First-principles data

compound	symmetry	system	method	remark	surface energy σ [J m⁻²]
Pt2Mo-type VNi2	No. 71	(010) face, 8.8 Å film	LDA	-	3.71
RuAl2	No. 164	(10-10) face, 9.9 Å film	GGA-PBE	doubtful: it includes the strain energy of another functional's geometry	1.58
PtPdSi2	No. 31	(100) face, 7.1 Å film	PET-MAD-S 1.6 (machine-learned potential)	-	1.54
CaAg	Cmcm	(001) surface, 9.1 Å film	MACE-MPA-0 (machine-learned potential)	-	0.59
InGa4As3Sb2	No. 44	(010) face, 8.5 Å film	PBE+D3(BJ)	doubtful: it includes the strain energy of another functional's geometry	0.67
HfZr2N3	No. 164	(10-10) face, 5.6 Å film	optB88-vdW	doubtful: it includes the strain energy of another functional's geometry	2.87
WTiO4	No. 51	(100) face, 3.9 Å film	PET-MAD-S 1.6 (machine-learned potential)	-	0.93
CuPt-ordered GaP0.5As0.5	No. 160	(11-20) face, 11.8 Å film	TPSS	doubtful: it includes the strain energy of another functional's geometry	0.62
Na5LiC6	Imm2	(010) surface, 18.2 Å film	PET-OMat-S (machine-learned potential)	-	0.40
Pb2SnSe3	No. 139	(100) face, 4.3 Å film	GGA-PBEsol	-	0.25
MoP	P63/mmc	(10-10) surface, 11.0 Å film	PET-MAD-S 1.6 (machine-learned potential)	-	1.64
bridgmanite (magnesium metasilicate)	-	(100) face, 9.9 Å film	GGA-PBEsol	-	1.58
TiCrN2	No. 123	(110) face, 8.3 Å film	GGA-PBE	doubtful: it includes the strain energy of another functional's geometry	1.17
potassium sulfide	No. 225	(111) face, 4.3 Å film	r²SCAN	-	0.21
ordered Sn0.5Ge0.5N	No. 46	(010) face, 11.5 Å film	PET-OMAD-S (machine-learned potential)	-	1.15
MnP-type PdGe	Pnma	(001) surface, 6.3 Å film	LDA	doubtful: it includes the strain energy of another functional's geometry	1.47
rock-salt LiBr	Fm-3m	(001) surface, 16.5 Å film	GGA-PBEsol	-	0.15
Li4NCl	No. 166	(11-20) face, 5.4 Å film	r²SCAN	doubtful: it includes the strain energy of another functional's geometry	0.59
o-zirconium ruthenium phosphide	-	(010) face, 5.8 Å film	GGA-PBEsol	-	2.58
L12 Fe3Pd	Pm-3m	(111) surface, 6.4 Å film	MEAM (force field)	-	1.98
TiVCN	No. 123	(110) face, 6.2 Å film	r²SCAN	-	1.52
zinc-blende aluminum nitride	-	(110) face, 7.7 Å film	RPBE	-	2.28
rhombohedral indium oxide	-	(0001) face, 9.7 Å film	SevenNet-0+D3(BJ) (machine-learned potential)	-	1.27
CrSi2-type tantalum digermanide	-	(0001) face, 9.1 Å film	CHGNet 0.3.0 (machine-learned potential)	-	0.74